Calculated properties

compound & space group & system & method & remark & result \\
\hline
cubic cobalt monosilicide & P2_13 & V_Co–B complex, 3 Co and 4 Si around B, counting Co vacancy formation relative to pure Co, B chemical potential set by its α-rhombohedral phase & RPBE on rescaled r2SCAN geometries & not checked against measurements & energy of solution ΔE_sol (ZPE not included) 3.61 eV \\
TS of the protolysis Al(CH3O)2(CH3)(g) + CH3OH(g) → Al(CH3O)3(g) + CH4(g) & - & singlet-state reaction & ωB97X-D3(BJ) & - & abs(ν_imag) 1291 cm⁻¹; Al···H separation in the additional bonding contact between the reactants 1.80 Å; MBO(Al–H) for the additional bond between reactants 1 and 2 0.14; Hirshfeld group charge Q of the atoms originating from the first reactant -0.04 e \\
W-site V in amorphous W64B20N16 & - & mean value over the sites sampled & RPBE on r2SCAN geometries & not checked against measurements; a learned potential made the glass & E_f of the substitutional defect relative to bulk V and bulk W -0.85 eV \\
B substituting for Si at the metastable form of the coincidence interface of Si-terminated NiSi2(111) with O-terminated α-quartz SiO2(0001) & - & 1 solute per 0.88 nm², 7:4 surface unit cell match, twist angle 19.1°, SiO2 strain 2.4% and 2.4% & r2SCAN & this method missed its lab check; an idealized interface, with no sites tried inside the SiO2; the partner has distorted; the clean interface may be only metastable; the fracture surfaces are metastable; the conductor would break within itself first; the bare oxygen-rich face may have a lower form & Rice-Wang embrittlement energy per solute atom, signed negative for embrittlers and positive for cohesion enhancers, solute ending up on the NiSi2 fracture surface -0.20 eV; change in Griffith work of interfacial separation due to the solute, per unit area, solute on the NiSi2 free surface after cleavage -0.04 J/m² \\
Si & Fd-3m & cleavage through a sheet of Sb on Si sites in the (100) plane, 1.69 Sb per nm² or 1 per 4 primitive cells of the plane, neutral cell, cut between atomic planes 1.36 Å apart & r2SCAN & - & energy per unit area to pull the two half-crystals rigidly apart by 2.2 Å 3.721 J/m²; rigid separation energy in the large-separation limit 4.036 J/m² \\
Ga_W substitutional defect in amorphous W64B20N16 & - & mean value over the sites sampled & r2SCAN & a learned potential made the glass & Ga Bader charge 0.31 e; V_Bader(Ga) 12.0 Å^3; μ(Ga) 0 Bohr magnetons; nearest-neighbor distance of Ga 2.27 Å \\
(2×1)-reconstructed Si0.5Ge0.5(100) surface with each dimer atom terminated by one chlorine atom & - & etch step (*Ge)GeCl3 + HCl(g) → *GeH + GeCl4(g) (HCl breaking the last Ge-Ge back bond; once the site has reacted with 2 Cl2), 1.22 nm² cell, at the germanium atom that initially has bonds of 2.17, 2.17 and 2.18 Å to chlorine and 2.57 Å to germanium and loses the 2.57 Å bond & RPBE//r2SCAN+rVV10 & not checked against measurements; includes the strain of a crowded layer; may include the relief of strain in an etched pit; one random arrangement of the alloy & ΔE_rxn with reactants and products at infinite separation -2.86 eV; reaction energy before product desorption (relative to isolated reactants) -2.70 eV; desorption energy E_des of the volatile product -0.15 eV \\
Cu2O & Pn-3m & Na on Cu's site next to interstitial H, charge +1, C1 symmetry, local vibrational mode: the 2nd highest of 6, a bend or wag of H across its bond to O & r2SCAN & the structure may be metastable in r2SCAN & harmonic wavenumber ν̃ 846 cm⁻¹ \\
combined attack of HF and H3O⁺ on a Ga(OH)F(H2O)-OGa(OH)2(H2O) cluster representing Ga2O3 with Ga–O bond rupture in aqueous medium & - & 1 M pre-complexed etchant, +3 explicit H2O, new metal-ligand bond forms first & ωB97M-V/SMD//B3LYP-D4 & this method missed its lab check; includes the metal's uptake of water; the metal may hold too few waters; forms with a further bridge, which can be much lower, were left out & Gibbs energy change ΔG for forming the prereaction complex from the separated reactants at 25 °C -57.5 kJ mol⁻¹; relative Gibbs energy of TS1 (Ga-F formation, 25 °C, separated reactants taken as zero) -49.9 kJ mol⁻¹; relative free energy ΔG of IM1 at 25 °C (bond still intact, new ligand other than water at the metal centre, separated reactants taken as zero) -80.5 kJ mol⁻¹; Gibbs free energy change from the isolated reactants to the second transition state (hydrogen transfer) at 25 °C -44.2 kJ mol⁻¹; Gibbs free energy of the second intermediate (bond intact, new non-water ligand on the metal) relative to the separated reactants at 25 °C -45.6 kJ mol⁻¹; ΔG(separated reactants → Ga-O cleavage TS3) at 25 °C -43.1 kJ mol⁻¹ \\
reaction intermediate for the protolytic cleavage IrF5I + HI → IrF4I2 + HF (gas phase) & - & multiplicity 4, sole reacting bonds old Ir-F and new H-F & PBE0-D3(BJ)//ωB97X-D3(BJ) & not checked against measurements; strong spin-orbit coupling is left out & enthalpy change from the free reactants at 298 K -86.9 kJ mol⁻¹ \\
am-SiO2 with 4.1 F per nm² of surface & - & etch step (*O)SiF3 + Cl(g) → *O• + SiClF3(g) (Cl• breaking the last Si-O back bond, from the Si side; once the site has reacted with 2 HF), site with one Si atom initially bonded to three F (1.56, 1.57, 1.57 Å) and one O (1.60 Å), 1.45 nm² surface cell & rev-vdW-DF2//r2SCAN+rVV10 & not checked against measurements; one patch of a glass that a learned potential made; one site of one small amorphous model; the surface is metastable, as it has a lower form & desorption energy of the product molecule 0.44 eV \\
the gas-phase ligand exchange SiH3N(CH3)2 + BBr3 → SiH2BrN(CH3)2 + BHBr2 & - & - & ωB97X-D3(BJ) & - & molar reaction entropy Δ_rS at T = 298 K and p = 1 bar 3.4 J/(mol K); zero-point energy difference (products minus reactants) 5.2 kJ mol⁻¹ \\